Computed values

## Sc2CF2 (space group P-3m1)
r2SCAN+rVV10 results
theoretical density: 3.83 g/cm3
energy above the convex hull of competing phases: -69 meV per atom
cohesion energy: 6.30 eV per atom

## W3Se5S5 (space group P1)
r2SCAN+rVV10 results
theoretical density: 6.19 g/cm3
energy above the convex hull of competing phases: 28 meV per atom
cohesion energy: 4.73 eV per atom

## CuMnSiO4 (space group F222)
r2SCAN+U results
theoretical density: 4.61 g/cm3
energy above the convex hull of competing phases: 100 meV per atom

## Be2GeON2 (space group C2)
DFT (r2SCAN) results
theoretical density: 4.42 g/cm3
energy above the convex hull of competing phases: 49 meV per atom
cohesion energy: 5.44 eV per atom

## CuGe3 (space group P-3m1)
DFT (r2SCAN) results
theoretical density: 5.85 g/cm3
energy above the convex hull of competing phases: 27 meV per atom
cohesion energy: 3.86 eV per atom
total density of states (TDOS) at E_F: 0.11 per eV per atom

## Co2AgO4 (space group R-3m)
r2SCAN+U results
theoretical density: 6.46 g/cm3
energy above the convex hull of competing phases: 114 meV per atom

## Y2Ca2O5 (space group P-3)
DFT (r2SCAN) results
theoretical density: 4.29 g/cm3
energy above the convex hull of competing phases: 84 meV per atom
cohesion energy: 6.45 eV per atom

## RhAl2O5 (space group Cmcm)
DFT (r2SCAN) results
theoretical density: 4.73 g/cm3
energy above the convex hull of competing phases: 155 meV per atom
cohesion energy: 5.62 eV per atom

## praseodymium trihydride (space group C2/m)
DFT (r2SCAN) results
theoretical density: 5.70 g/cm3
energy above the convex hull of competing phases: 33 meV per atom
experiment: PrH3 (fcc, Fm-3m): density 5.81 g/cm³

## V2Ru3Si (space group P-3m1)
DFT (r2SCAN) results
theoretical density: 9.24 g/cm3
energy above the convex hull of competing phases: 15 meV per atom
cohesion energy: 6.01 eV per atom
total density of states (TDOS) at E_F: 0.70 per eV per atom

## CaCuNiTe3 (space group P3)
DFT (r2SCAN) results
theoretical density: 5.87 g/cm3
energy above the convex hull of competing phases: 87 meV per atom
cohesion energy: 3.57 eV per atom
total density of states (TDOS) at E_F: 0.42 per eV per atom

## CoBiBa2O5 (space group Ama2)
r2SCAN+U results
theoretical density: 6.98 g/cm3
energy above the convex hull of competing phases: 24 meV per atom

## VTaO3F4 (space group P3m1)
DFT (r2SCAN) results
theoretical density: 4.41 g/cm3
energy above the convex hull of competing phases: 16 meV per atom
cohesion energy: 5.80 eV per atom

## Ba5CAs2 (space group Pnma)
DFT (r2SCAN) results
theoretical density: 5.28 g/cm3
energy above the convex hull of competing phases: 175 meV per atom
cohesion energy: 3.64 eV per atom

## WC-type molybdenum mononitride (space group P-6m2)
DFT (r2SCAN) results
theoretical density: 9.06 g/cm3
cohesion energy: 5.62 eV per atom
total density of states (TDOS) at E_F: 0.53 per eV per atom
experiment: MoN (hexagonal): density 9.18 g/cm³ (theoretical density)

## NiTiGe (space group P6_3mc)
DFT (r2SCAN) results
theoretical density: 6.84 g/cm3
energy above the convex hull of competing phases: 42 meV per atom
cohesion energy: 5.11 eV per atom
experiment: NiTiGe (NiTiSi type, Pnma): density 7.11 g/cm³ (293 K, X-ray density, X-ray diffraction)

## OsTiScO6 (space group P4_2nm)
r2SCAN+U results
theoretical density: 6.29 g/cm3
energy above the convex hull of competing phases: 8 meV per atom

## FeCoPt2 (space group P4/mmm)
DFT (r2SCAN) results
theoretical density: 15.38 g/cm3
energy above the convex hull of competing phases: 54 meV per atom
cohesion energy: 5.43 eV per atom
total density of states (TDOS) at E_F: 0.65 per eV per atom

## ReSc2 (space group Cmcm)
DFT (r2SCAN) results
theoretical density: 7.70 g/cm3
energy above the convex hull of competing phases: 250 meV per atom
cohesion energy: 5.14 eV per atom
total density of states (TDOS) at E_F: 0.98 per eV per atom

## La2Sr3As4 (space group R-3m)
DFT (r2SCAN) results
theoretical density: 4.81 g/cm3
energy above the convex hull of competing phases: 126 meV per atom
cohesion energy: 4.20 eV per atom

## Nb6Li3O11 (space group P-3m1)
DFT (r2SCAN) results
theoretical density: 5.38 g/cm3
energy above the convex hull of competing phases: 121 meV per atom
cohesion energy: 6.24 eV per atom
total density of states (TDOS) at E_F: 0.04 per eV per atom

## SnGeS3 (space group P2_1/m)
rev-vdW-DF2 results
theoretical density: 3.98 g/cm3
experiment: SnGeS3 (monoclinic, P21/c): density 3.879 g/cm³ (calculated from X-ray cell)

## Ti4O5 (space group I4/m)
r2SCAN+U results
theoretical density: 4.74 g/cm3

## Bi2PN (space group P2_1)
r2SCAN+rVV10 results
theoretical density: 7.84 g/cm3
energy above the convex hull of competing phases: 170 meV per atom
cohesion energy: 3.37 eV per atom
total density of states (TDOS) at E_F: 0.00 per eV per atom